Crystal & Symmetry & Method & Mean distance from the Sn site to its 4 nearest neighbours [Å] \\
\hline
SnAs & C2/m & r²SCAN+rVV10 & 2.702 \\
AsS3Sn & C2/m, #12 & r²SCAN+rVV10 & 2.409 \\
MgSnS3 & C2/c & r2SCAN & 2.408 \\
Ba2S2Se2Sn & P21/m, #11 & HSE06 & 2.447 \\
Cu2HgSnSeS2Te & Cm & r2SCAN & 2.570 \\